We ran LDA on PtPd2Tl (P4/mmm) and found that its atomic volume is 15.8 Å^3/atom.
When Pd2CuIn (Fm-3m) is calculated with PBEsol+DMFT, the largest persistent d-electron local moment in the paramagnet is 0.004 μB, the highest instantaneous on-site magnetic moment of the d electrons is 0.649 μB and the quasiparticle mass enhancement 1/Z is 1.014.